DFT results

## aluminum arsenide (AlAs) [F-43m], In_Al at the Al core of the 30° Shockley partial dislocation, Burgers vector 1/6⟨112⟩, line along ⟨110⟩, glide plane (111), core structure: glide set, with its core atoms paired along the line, one defect per 16.1 Å of line
r²SCAN results
remark: this method missed its lab check in Si
defect–dislocation binding energy at E<sub>F</sub> = E<sub>V</sub> + 0.69 eV, positive for attraction: 0.21 eV
defect–dislocation binding energy at E<sub>F</sub> = E<sub>V</sub> + 1.4 eV, positive for attraction: 0.21 eV